r2SCAN+rVV10 with HSE06 band edges predicts that the SmSF (001) (P4/nmm)/AgTcO₄ (001) (I4₁/a) interface (remark: 4f levels left out) has a VBO (SmSF − AgTcO₄) of 0.902 eV and a CBO (SmSF − AgTcO₄) of 0.424 eV.
r²SCAN predicts that a (100)-oriented L12 Cu₃Al surface has an E_surf of 1.8 J/m^2.
r2SCAN+rVV10 with HSE06 band edges predicts that the Ga₂AsP (100) (P4̄m2) [zincblende (110)]/SrIn₂O₄ (001) (Pnma) interface has a VBO (Ga₂AsP − SrIn₂O₄) of 3.07 eV and a CBO (Ga₂AsP − SrIn₂O₄) of 1.34 eV.
r2SCAN+rVV10 gives Ta₂O₅ (100) (C2/c) with a C (0001) (P6₃/mmc) overlayer a shortest nearest-neighbour distance across the interface of 2.83 Å and a dipole-induced potential shift at the interface of -0.414 eV.